DFT results

Compound; Space group; Functional; Remark; Formation energy [eV/atom]
Cd3InGaO6; R3m; r²SCAN; -; -1.51
CuRh3Y2; R-3m, rhombohedral; LDA; doubtful: it includes the strain energy of another functional's geometry; -0.64
C14 Co2Ta; -; PBEsol; doubtful: it includes the strain energy of another functional's geometry; -0.24
Al3RhRu3Ti; P4mm, tetragonal; SevenNet-0 (machine-learned potential); -; -0.84
Al2As2InN; Cm, monoclinic; HSE06; doubtful: it includes the strain energy of another functional's geometry; -0.47
Ga2MgY2; P4/mbm, tetragonal; r²SCAN; -; -0.65
C2CeCo; Cc, monoclinic; r²SCAN; -; -0.38
Cd4HgS4Se; Imm2; PET-MAD-S 1.6 (machine-learned potential); -; -0.70
AgCdInS3; Cm; PET-OMat-S (machine-learned potential); -; -0.50
Ca2PtAl3; R-3m; HSE06; -; -0.66
OSr2Te; Cmcm, orthorhombic; LDA; doubtful: it includes the strain energy of another functional's geometry; -2.31
RuSnU; P-62m, hexagonal; LDA; doubtful: it includes the strain energy of another functional's geometry; -0.13
Pt5Rh2; C2/m, monoclinic; PBEsol; -; -0.01
SrSbO2Cl; P21/m; BEEF-vdW; doubtful: it includes the strain energy of another functional's geometry; -2.20
Co2Sc2Zn; Immm, orthorhombic; r2SCAN+rVV10; -; -0.25
BaIn2Mg2Sr2; R-3m, rhombohedral; r²SCAN; -; -0.35
Al3Au2Hf2IrZr; Amm2, orthorhombic; r2SCAN+SOC; -; -0.87
Ni6SbTe2; I4mm, tetragonal; BEEF-vdW; doubtful: it includes the strain energy of another functional's geometry; -0.15
Al2Mo5Ti; P-4m2, tetragonal; HSE06; -; -0.27
BiSb3Y4; I4/mmm, tetragonal; HSE06; doubtful: it includes the strain energy of another functional's geometry; -1.34
Al2InN4Sc; R-3m, rhombohedral; GAM; -; -0.22
AgLa2NiZn; P21/m, monoclinic; mBEEF; doubtful: it includes the strain energy of another functional's geometry; -0.39
SiTe2; P41212; r²SCAN; -; -0.02
Ru4IrCo5; P3m1; LDA; doubtful: it includes the strain energy of another functional's geometry; 0.11